Calculated properties

crystal; space group; theory; result
La3Pd2Cu9; Immm; r2SCAN; "nearest-neighbour Cu–Cu distance 2.51 Å; Pd–Cu nearest-neighbor distance 2.63 Å; La–Cu nearest-neighbor distance 2.93 Å"
ZrVCo; Imma; r2SCAN; "Zr 4d PDOS at EF (states/eV/Zr atom) 0.66; V 3d PDOS at EF (states/eV/V atom) 1.01; Co 3d PDOS at EF (states/eV/Co atom) 0.64"